Calculated properties

Within r²SCAN+rVV10, the reaction AsH2* + H* → AsH* + H2(g) (elimination from an adsorbed fragment; the group's H leaves with the other site's H) at two bonded surface atoms (Si-AsH2 and Si-H) on otherwise H-passivated Si(110) surface (1.25 nm² cell) (remark: the path's product lies well above the lowest) is found to have a change in outward dipole moment per cell from the pre-reaction to the post-reaction surface (any gaseous product removed) of -0.05 e Å.
Within r²SCAN ΔSCF on r²SCAN+rVV10 geometries, a Si atom (bonded to H and 3 N) of intact adsorbed SiH(NMe2)3 on uncovered (111) face of CoSi2 with a terminal silicon–cobalt–silicon trilayer (coverage 0.91 per nm²) (remark: not checked against measurements; at best metastable, as a reacted form is lower) is found to have an initial-state part of the Si 2p3/2 shift (relative to Si bonded to H and 3 N in gaseous SiH(NMe2)3, after adding the adsorbate-free surface's work function) of 3.58 eV.
Within r²SCAN-D4//ωB97X-D3(BJ), the gas-phase reaction CoCp2 + SiH(NH2)3 → CoHCp + Si(NH2)3(cyclo[CHCHCHCHCH]) (second reactant: a molecular model of a hydride on nitride; surface modeled: silicon nitride) (remark: not checked against measurements; the saddle lies below the separated products; another of the model's groups binds in the highest saddle, which may lie too low) is found to have a H(TS) − H(separated reactants) at 298 K on the doublet (S = 1/2) surface of 114.2 kJ/mol.
Within PBE0-D3(BJ)//ωB97X-D3(BJ), the gas-phase ion-pair formation e⁻ + Ti(MeCp)Cl3 → Ti(MeCp)Cl2⁺ + Cl⁻ + e⁻ (remark: not checked against measurements) is found to have a thermodynamic threshold (T = 0 K) of 7.63 eV.